Computed values

## tetragonal CdNa$_{2}$S$_{4}$Sn in I-4
r2SCAN results
formation energy per atom: -1.0 eV/atom

## K2C2 in I41/acd
r2SCAN results
formation energy per atom: 0.1 eV/atom

## Pd5Se in C2/m
r2SCAN results
formation energy per atom: -0.1 eV/atom

## L12 NbZn3 in Pm-3m
r2SCAN results
formation energy per atom: -0.2 eV/atom

## ScMo2O6 in P21
r2SCAN+U results
formation energy per atom: -2.5 eV/atom

## La3Te4 in I-43d
r2SCAN+rVV10 results
formation energy per atom: -1.9 eV/atom

## orthorhombic potassium pentafluoroantimonate(III) in Cmcm
r2SCAN results
formation energy per atom: -2.8 eV/atom

## antiperovskite InNNi$_{3}$
PBEsol results
formation energy per atom: -0.2 eV/atom